Calculated properties

monoclinic AgMgGe2O6 (C2/c, No. 15) by r²SCAN (remark: elastically unstable) → C44 52.0 GPa, C55 56.5 GPa, C66 -21.3 GPa, C15 31.1 GPa, C25 26.6 GPa, C35 26.4 GPa
monoclinic AuIrS2 (C2/c, No. 15) by r²SCAN → electric field gradient Vzz at S 3.51 ×10²¹ V/m², electric field gradient asymmetry η at the sulfur nucleus 0.63, S quadrupolar coupling constant CQ (absolute value) 5.89 MHz, highest ν_NQR(S) 3.13 MHz